{"formula": "uncharged aqueous species [WO(O2)2(H2O)2]", "case": "pentagonal bipyramidal, singlet, ligand bound by 4 O; ligand, in any protonation state: peroxide", "xc": "B3LYP-D4/C-PCM with 12 explicit outer waters", "average W–O(ligand) bond length [Å]": 1.954, "mean W=O distance [Å]": 1.727, "average W–Ow bond distance [Å]": 2.196, "no. of H-bonds donated to outer H₂O": 4, "number of solute–outer water hydrogen bonds with the solute as acceptor": 4}
{"formula": "4H-SiC", "sg": "P63mc", "case": "vanadium (V, which isn't a vacancy) on Si's site, on the quasi-cubic site of Si, net spin 0 μB at charge +1 and 1 μB at charge 0", "xc": "HISS", "remark": "such values missed their lab check", "vertical PL energy, conduction band electron captured by the defect at q = +1 [eV]": 2.27, "vertical absorption energy for exciting an electron from the defect at charge 0 to the conduction band [eV]": 3.07, "vertical photoluminescence energy for hole capture at charge 0 [eV]": 0.61, "vertical absorption energy for exciting a valence band electron to the defect at charge +1 [eV]": 1.41}